Simulation summary

r2SCAN+rVV10 gives a Zn atom (in C2H5Zn; bonded to C, and to O of the surface) of the adsorbed product of the step ZnEt2 → ZnEt* + Et* on bare (10$\bar{1}$0) facet of hexagonal wurtzite ZnO (surface coverage 0.75 nm⁻²) (remark: the product may have lower forms) an internuclear distance of the zinc-carbon bond of 1.92 angstrom, a Zn–O bond length to the surface of 1.85 angstrom and a vertical position with respect to the top non-H surface atom prior to adsorption of 1.5 angstrom.

LAK on r2SCAN geometries gives an O atom (neighbours Zn at 1.90 Å (which has 4 O), Zn at 2.01 Å (5 O), In at 2.06 Å (5 O); 3.16 Å from the defect) at an O vacancy holding one H (charge -1; as H on metal; the missing O was bonded to 3 In and 1 Zn; nearest metals Zn at 1.7 Å, In at 1.9 Å, In at 2.7 Å, Zn at 3.1 Å and In at 3.2 Å) in amorphous 5:1:6 indium-gallium-zinc oxide (remark: such values missed their lab check; a learned potential made the glass; metals trap two of the electrons, and in HSE06 such forms are almost never as stable as charge +1) a ¹⁷O C_Q of -2.69 MHz and an EFG asymmetry parameter η of 0.74.

PBEsol ΔSCF on HSE06 geometries gives a C atom (bonded to 4 Si at 1.86 to 1.90 Å; 3.2 Å from the defect's centre; 6.8 Å into the 4H-SiC from the other interface) at Si on C's site (charge 0; 6.8 Å into the 4H-SiC from the interface) in a stack of SiO$_2$/4H-SiC(11$\bar{2}$0) stack (remark: atoms' shifts narrowly missed their lab check; one small model of the interface) a C 1s core-level shift relative to the same atom in the defect-free structure of -0.03 eV, a contribution of initial-state effects to the carbon 1s XPS shift compared with the same atom without the defect of 0.02 eV and a final-state term of ΔE$_B$(C 1s) relative to the same atom in the defect-free model of -0.05 eV.

a collision-limit estimate on ωB97M-V//PBE0-D3(BJ) predicts that the gas-phase reaction HfCpCl3 → HfCl3 + Cp (remark: not checked against measurements) has an upper limit of log10 k∞ (k∞ in s⁻¹) at 200 °C of -28.5, an upper limit of log10 k∞ (k∞ in s⁻¹) at 300 °C of -20.1 and an upper limit of log10 k∞ (k∞ in s⁻¹) at 400 °C of -14.3.

ωB97M-V/SMD//B3LYP-D4 with 12 explicit outer waters plus a DLPNO-CCSD(T) correction found without them predicts that the aqueous equilibrium [Au(C2H4NO2)(H2O)] ⇌ [Au(C2H4NO2)(OH)]⁻ + H⁺ (ligand, in any protonation state: glycinate) (remark: the same calculation in ωB97M-V/SMD missed its lab check; the method's mean absolute error on like measurements is 1.9 log units) has an acid dissociation constant (pKa) at 25 °C of 5.0.

r2SCAN+rVV10 gives monoclinic (P21/c) Hf0.5Zr0.5O2 with Lu on 6.25% of the cation sites and compensating vacancies on 1.56% of the O sites (clamped to the polar phase's (111) plane at 0% biaxial strain, in its own lowest orientation, one quasi-random Hf15Zr15Lu2O63 cell) (remark: not checked against measurements; the monoclinic phase is strongly distorted) an energy relative to the polar orthorhombic Pca2_1 film of 42.0 meV per formula unit.

HSE predicts that As-site O in cubic AlAs (total magnetic moment 1 μB for q = 0 and 0 μB for q = -1) has a transition level ε(0/−) measured from the VBM of 1.43 eV and a transition level ε(0/−) measured down from the CBM of 0.66 eV.

r²SCAN gives the asymmetric 45° ($\bar{2}$ 0 1)/($\bar{9}$ 1 2) boundary in a θ-CuAl$_2$ bicrystal an excess volume per area, ΔV/A of 0.02 angstrom.

HSE gives In-site Re in zinc-blende InSb [F$\bar{4}$3m] (remark: a charge may not be stable; this method missed its lab check) a highest stable defect charge state of 1 e and a lowest charge state that is stable of 0.00 e.

r2SCAN+rVV10 gives Hf$_{0.5}$Zr$_{0.5}$O$_2$ in the tetragonal P42/nmc structure with Ta replacing 12.5% of the cations and N replacing 6.25% of the anions (stress-free, Hf$_{14}$Zr$_{14}$Ta$_4$O$_{60}$N$_4$ SQS supercell, one configuration) (remark: not checked against measurements; the tetragonal cell is distorted, and is tetragonal only on average; the atoms moved further after the cell was relaxed, which leaves some stress) a smallest of the three pseudocubic lattice parameters of 5.059 angstrom, a b$_{pc}$ (a$_{pc}$ ≤ b$_{pc}$ ≤ c$_{pc}$) of 5.068 angstrom and a pseudocubic long-axis length of 5.208 angstrom.

DLPNO-CCSD(T)/CBS//B3LYP-D4 plus ωB97M-V/SMD solvation with no outer waters gives the equilibrium [TaO(OH)$_4$(H$_2$O)]⁻ + C$_3$H$_6$O$_3$ ⇌ [Ta(C$_3$H$_4$O$_3$)(OH)$_4$]⁻ + 2 H$_2$O in aqueous solution (ligand, in any protonation state: L-lactate) (remark: not checked against measurements, and ωB97M-V/SMD's mean absolute error on binding constants is 9.3 log units) a log_10 K (25 °C) of 9.6.

r2SCAN-D4//ωB97X-D3(BJ) predicts that the gas-phase dissociative electron attachment e⁻ + NbF4(NEtMe) → NbF3(NEtMe) + F⁻ (remark: not checked against measurements) has a thermochemical threshold at 0 K of 2.20 eV.

RPBE//r2SCAN+rVV10 gives the reaction TiCl4 → TiCl3* + Cl* (dissociative adsorption) on InAs(110) clean surface (cell cross-section 1.57 nm² parallel to the surface) (remark: not checked against measurements) an E$_{ads}$ of the unreacted molecule (negative = bound) of 0.29 eV and an E(product) − E(separated reactants) of 0.21 eV.

HSE06-D3(BJ) on r2SCAN+rVV10 geometries gives ZrSe$_2$ under ZrSSe (Se-Zr-S from the bottom), AbC BaC-stacked bilayer (atomic planes listed from the bottom, A/B/C for anions, layers strained to share one in-plane unit cell) (remark: not checked against measurements) an electrostatic potential jump from the vacuum below to the vacuum above of 14.6 mV.

r²SCAN gives the 9 non-hydroxyl O atoms (those within 4 Å of the defect) at interstitial H (charge -1; as a hydroxyl; nearest metals Zn at 2.4 Å, Zn at 2.7 Å, Zn at 2.7 Å, In at 2.8 Å and In at 2.9 Å) in amorphous indium-zinc oxide (2:1 In:Zn) (remark: not checked against measurements; a learned potential made the glass; it may ionize in a larger cell; metals trap two of the electrons, and in HSE06 such forms are almost never as stable as charge +1; includes a lasting rearrangement of the glass; without the cell's charged background, about 0.2 eV higher per unit of positive charge) an average O 1s XPS binding-energy shift (initial-state approximation, referenced to the same atoms without the defect) of -0.17 eV.

optB86b-vdW on r2SCAN geometries gives Ti-site Au in orthorhombic Si1 Ti1 [Pnma] (remark: not checked against measurements) a heat of solution of gold (references: bulk Au and bulk Ti) of 3.23 eV.

rev-vdW-DF2//r2SCAN+rVV10 predicts that the reaction HF(g) → F(surface) + 1/2 H2(g) on silver (100) surface, bare before adsorption, with 9.0 × 10¹⁴ F atoms/cm² adsorbed (simulation cell with a 1.33 nm² cross-section parallel to the surface) (remark: r2SCAN+rVV10 missed its lab check) has a mean ΔE$_{rxn}$ from zero up to this coverage of 0.27 eV.

optB88-vdW on rev-vdW-DF2 geometries predicts that an ordered monolayer of the carboxylic acid C7HF5O2 (R-COOH → RCOO* + H*, R = pentafluorophenyl, H* on a surface anion) on clean rutile SnO$_2$(110) slab (packing density 1.86 molecules/nm², 2 per supercell) (remark: not checked against measurements; sensitive to the slab's thickness) has a SAM formation energy per molecule vs the unfunctionalized surface and gas-phase precursor (negative if exothermic) of -3.08 eV.

HSE gives Ge-site Os in argutite (GeO$_2$) (total magnetic moment 2 μB for q = 0 and 1 μB for q = -1) (remark: such energies were too low in their lab check) an E$_{abs}$ for electron photoemission to the conduction band from q = -1 (vertical) of 0.78 eV and a vertical optical emission energy, defect to valence band, charge -1 before capture of 3.00 eV.

r2SCAN+rVV10 predicts that the reaction N-H* + Sn(tBu)(NMe2)3 → N-Sn(tBu)(NMe2)2* + HNMe2 (first ligand exchange) on β-Si3N4(0001) with 6.0 NH2 and 6.0 NH per nm² (1.50 nm² cell) (remark: charges from the smooth valence density) has a Bader partial charge q of the H reaction center in the transition state of 0.50 e and a Bader partial charge q of the Sn reaction center in the transition state of 1.91 e.

r²SCAN gives an O atom (bonded to 4 In; 3.30 Å from the defect) at interstitial H (charge -1; as H on metal; nearest metals In at 1.9 Å, In at 2.0 Å, In at 2.8 Å, In at 3.3 Å and In at 3.6 Å) in amorphous In2O3 (remark: not checked against measurements; a learned potential made the glass; usually not the lowest form at this charge; without the cell's charged background, about 0.2 eV higher per unit of positive charge; with the core hole its sign may differ) an initial-state ΔBE(O 1s) vs. the O mean in the defect-free film of -0.48 eV and an initial-state ΔBE(O 1s) vs. the same atom without the defect of 0.03 eV.

r2SCAN+rVV10 predicts that the reaction NH3(g) + CH3* → NH2* + CH4(g) (exchange with a surface group; the molecule's H atom bonds to the surface group's C atom, and the rest of the molecule stays on the surface) at a surface Ga atom on otherwise H-covered GaN(0001), strained by −3.0% in its plane (H on three top atoms in four, a neighbouring Ga bears H, 0.99 nm² cell) has a zero-point energy correction to the activation energy from the adsorbed state of -0.17 eV, a zero-point vibrational energy (ZPVE) correction to the TS energy, relative to the separated reactants of -0.02 eV, a change in zero-point energy on adsorption, before reaction of 0.15 eV and a ZPE correction to the reaction energy, separated reactants → separated products of 0.04 eV.

r2SCAN on HSE06 geometries predicts that Y-site Zr paired with Y-site Zr in bixbyite Y$_2$O$_3$ (charge -1, spin 1/2, on the Y site with 6 O at a mean 2.28 Å and the Y site with 6 O at a mean 2.28 Å, about C1 symmetry, nucleus: O with 1 Zr at 2.16 Å and 3 Y at 2.25 to 2.32 Å, 2.16 Å from the atom with the most spin) has an electric quadrupole interaction constant eQV_zz/h of O-17 of -0.85 MHz and a spin density integrated over the atom's Voronoi cell of 0.057 electrons.

HSE06 on r2SCAN geometries gives an In atom (bonded to 5 O; 2.80 Å from the defect) at an O vacancy with one H 3.6 Å away (charge -1; as H on metal; the missing O was bonded to 2 In and 1 Ga; the metals nearest to the vacant site are Zn at 1.5 Å, In at 1.9 Å, Zn at 2.1 Å, Zn at 2.6 Å and Ga at 3.0 Å) in a-InGaZnO$_4$ (cooling rate 270 K/ps) (remark: such values missed their lab check, which had only other elements; a learned potential made the glass; metals trap two of the electrons, and in HSE06 such forms are almost never as stable as charge +1; includes a lasting rearrangement of the glass) a nuclear quadrupole interaction constant C_Q(¹¹⁵In) of 197 MHz.

PBEsol on HSE06 geometries predicts that Cr on Si's site in 3C-SiC [F-43m] (3C polytype, charge 0, spin 1, about Td symmetry, nucleus: Cr with 4 C at 1.95 Å, part of the defect and with the most spin) (remark: transition-metal guests' couplings missed their lab check; the orbital term is left out, and may be large) has an A$_{iso}$(⁵³Cr) of 17.5 MHz and an anisotropic hyperfine constant b of ⁵³Cr (A∥ = a + 2b) of 0.00 MHz.

rev-vdW-DF2 predicts that *MoCl$_5$ → *MoCl$_4$ + *Cl on Mo(110) predosed with aluminum to 14.3 atoms nm⁻² (1.12 nm² of surface per periodic cell) (remark: this method missed its lab check on clean surfaces' barriers; the clean surface's value is doubtful) has a transition-state destabilisation relative to the clean surface, both energies referenced to the gas (positive = less stable) of 2.14 eV.

LAK on r2SCAN geometries gives an O atom (bonded to 2 In and 1 Zn; to 3 In and 1 Zn without the defect; 2.09 Å from the defect) at an O vacancy (charge +2; the missing O was bonded to 3 In and 1 Zn; nearest metals Zn at 2.1 Å, In at 2.2 Å, In at 2.4 Å, In at 2.6 Å and In at 3.5 Å) in amorphous 2:1:3 indium-gallium-zinc oxide (remark: such values missed their lab check; a learned potential made the glass; includes a lasting rearrangement of the glass) a ¹⁷O C_Q of 5.42 MHz.

DD-PBE0 gives F-doped amorphous Ga-Zn-O (one F_O, Ga:Zn = 2:1) (O site originally coordinated by two Ga (1.80, 1.84 Å) and one Zn (2.13 Å), Fermi level at the CBM, referenced to ½F$_2$ and ½O$_2$) (remark: a learned potential made the glass; not checked against measurements; one site in one model) a charged-state formation energy (q = +1) of 0.06 eV.

HSE06 on r2SCAN geometries gives an O atom (bonded to 1 Ga and 3 Zn; 2.52 Å from the defect) at an O vacancy holding one H (charge +1; as H on metal; the missing O was bonded to 2 Ga and 2 Zn; nearest metals Ga at 1.8 Å, Ga at 2.1 Å, Zn at 2.4 Å, Zn at 2.4 Å and Zn at 3.5 Å) in amorphous Ga-Zn oxide (Ga:Zn = 1:1) (remark: such values missed their lab check; a learned potential made the glass) a ¹⁷O C_Q of -3.67 MHz.

r2SCAN+rVV10 on rev-vdW-DF2 geometries predicts that an ordered monolayer of the thiol C8H18S (R-SH → RS* + ½ H2, R = octyl) on pristine NiAl(110) (packing density 4.33 molecules/nm², 1 per supercell) (remark: this kind of calculation missed its lab check; such changes were mostly too negative) has a change in work function after coating (Δφ) of -1.42 eV.

r²SCAN gives an O atom (bonded to 1 In and 3 Ga; to 1 In and 2 Ga without the defect; 3.41 Å from the defect) at interstitial H (charge -1; as a hydroxyl; nearest metals Ga at 2.3 Å, Ga at 2.5 Å, In at 2.6 Å, Ga at 2.6 Å and In at 2.9 Å) in amorphous indium-gallium oxide (1:1 In:Ga) (remark: such values missed their lab check; a learned potential made the glass; metals trap two of the electrons, and in HSE06 such forms are almost never as stable as charge +1; includes a lasting rearrangement of the glass) a ¹⁷O C_Q of -2.80 MHz and an EFG asymmetry parameter η of 0.45.

PBEsol on HSE06 geometries predicts that Zr-site Si paired with Zr-site Hf in monoclinic ZrO$_2$ [P2$_1$/c] (charge -1, spin 1/2, about C1 symmetry, nucleus: O with 1 Si at 1.67 Å and 2 Zr at 2.12 to 2.20 Å, 1.67 Å from the atom with the most spin) has an isotropic ¹⁷O hyperfine constant A$_{iso}$ of -47.7 MHz, an A$_{dip}$(¹⁷O) (A∥ = A$_{iso}$ + 2A_dip) of -8.97 MHz, an electric quadrupole interaction constant eQV_zz/h of O-17 of -2.61 MHz and a spin density integrated over the atom's Voronoi cell of 0.057 electrons.